Computed values

Task: estimate the r2SCAN meta-GGA result for LuAgMg2S4 (Cmmm).
Answer: compression modulus 78 GPa

Q: What does r²SCAN+U give for tungsten trioxide (P2_1/c)?
A: The compression modulus is 47 GPa.